Q: What does transition-state theory on HSE06-D3(BJ)//r²SCAN+rVV10 give for the reaction OH* + triazole → C2H2N3* + H2O (triazole = 1,2,4-triazole) on amorphous HfO2 surface bearing 6.7 OH groups per nm² (supercell area 1.19 nm², p_gas = 10 Pa) (remark: r2SCAN+rVV10 missed its lab check on sticking probabilities; a lower path may exist; one patch of a glass that a learned potential made)?
A: The base-10 logarithm of the per-site net rate in s⁻¹ at 150 °C, assuming no competing reactions is 2.8, the base-10 logarithm of the per-site net rate in s⁻¹ at 250 °C, assuming no competing reactions is 4.4, the base-10 logarithm of the per-site net rate in s⁻¹ at 350 °C, assuming no competing reactions is 4.4 and the base-10 logarithm of the per-site net rate in s⁻¹ at 450 °C, assuming no competing reactions is 4.3.